DFT results

orthorhombic La₂RhPtGa₆ (Amm2) by rev-vdW-DF2 (remark: doubtful: it includes the strain energy of another functional's geometry) => alloy formation enthalpy from the I4mm parent compounds LaPtGa₃ and LaRhGa₃ 1.206 meV atom⁻¹